clean stepped Si(001)-2×1 with rebonded SB steps, reaction SiHCl(g) → SiHCl* (addition to dangling bonds; the Si atom bridges the two sites) at the two atoms of the upper terrace's last dimer (bare Si and bare Si), 4.73 nm² supercell
functional: r²SCAN+rVV10
remark: the steps were kept buckled, though a level form with spins is lower in some methods
length of the new Si-Si bond in the product (shorter of two): 2.32 Å
length of the new Si-Si bond in the product (longer of two): 2.33 Å